DFT results

Compound  Space group  System  Functional  Remark  Result
GaIn5N6  P3m1  +3% biaxial strain in the (11-20) plane  GFN1-xTB (tight binding)  -  strain energy 12.14 meV per atom; ⟨σ∥⟩ (tension positive) 3.826 GPa
CsRbTeI₆  F4̄3m, No. 216  -  GGA-PBEsol  doubtful  directional harmonic mean hole mass ⟨1/mh*⟩⁻¹ 0.743 m_0
Cu2GaAlSe4  I-4  +3% uniaxial strain along [100], other dimensions held  GLLB-SC  -  directional harmonic mean hole mass ⟨1/mh*⟩⁻¹ 0.299 m_0
ordered Sn₀.₂Si₀.₈C  P3m1, No. 156  at 6 GPa  GGA-PBEsol  -  calculated direct band gap 2.081 eV
GeSi₂N₄  Pm, No. 6  -  HSE06@PBE  -  calculated direct band gap 5.169 eV
TaCrC₂  R3̄m, No. 166  -  PET-OMat-S (machine-learned potential)  -  lowest Γ-point phonon frequency excluding acoustic modes (imaginary reported as negative) 23.17 cm-1
Ni₄PbP₁₀  R3m, No. 160  -  GGA-PBE  -  highest spin moment of any atom 0.000 Bohr magnetons
half-Heusler MgCuSb  F4̄3m, No. 216  -  GGA-PBEsol  -  near-Fermi-level density of states (DOS, window half-width ≈ 0.2 eV) 0.146 states/eV per atom; intraband plasma frequency ωp (isotropic average) 2.893 eV; orientation-averaged ρλ product 39.73 10⁻¹⁶ Ω m²
CoIr2GeSi4  Pm  at 12 GPa  GGA-PBE  -  near-Fermi-level density of states (DOS, window half-width ≈ 0.2 eV) 0.376 states/eV per atom
In₂Ga₂Sb₃P  R3m, No. 160  +4.5% uniaxial strain along [11-20]  PBE0  doubtful: it includes the strain energy of another functional's geometry  strain energy 16.42 meV per atom
ordered CaCl₀.₄Br₁.₆  P4/n, No. 85  -  r²SCAN  -  formation energy from the elements -2.46 eV atom⁻¹
SbNbC₂  -  isolated sheet, +2.4% uniaxial strain in its plane, at right angles to a shortest lattice vector  GGA-PBE  doubtful  CBM depth below vacuum 5.10 eV
ordered In₀.₅Ga₀.₅Te  I222, No. 23  +0.75% uniaxial strain along [100]  GGA-PBE  -  V/N 31.0 Å3/atom
Al3P2As  P3m1  -  PET-OMAD-S (machine-learned potential)  -  stiffness matrix element C44 34.84 GPa; Poisson's ratio (Hill) 0.282; hardness (Vickers, empirical estimate) 6.018 GPa; longitudinal sound velocity vl (polycrystalline) 6.799 km s⁻¹; polycrystalline shear wave velocity 3.747 km s⁻¹; θD^el 449.0 K
2H-TaS2  P63/mmc  at 3 GPa  PBE+SOC  -  calculated band gap Eg 0.00 eV
MoSSe  P-6m2  -2.4% uniaxial strain along [1-100], other dimensions held  HSE06@PBE  -  calculated direct band gap 1.530 eV